Simulation summary

compound & symmetry & case & method & remark & result \\
\hline
ordered Hf₀.₅Zr₀.₅O₂ & Pc & Mg_Hf-Hᵢ associate, chemically ordered alloy & HSE06 & the host may rearrange around Mg_Hf–H_i(+2); a lower state of Mg_Hf–H_i(+2) may be missing; shallow levels aren't counted & highest thermodynamically stable charge state 2 e \\
α-quartz SiO2 & P3221 & Al on Si's site next to Hf on Si's site & HSE06 & the host may rearrange around Al_Si–Hf_Si(+1); shallow levels aren't counted & highest thermodynamically stable charge state 1 e \\
monoclinic hafnium dioxide & - & Ti_Hf-Zr_Hf associate & HSE06 & shallow levels aren't counted & highest thermodynamically stable charge state 1 e; lowest stable net charge -2 e \\
wurtzite AlN & P63mc & Mg on Al's site next to interstitial H & HSE06 & shallow levels aren't counted & highest thermodynamically stable charge state 1 e; lowest stable net charge -2 e \\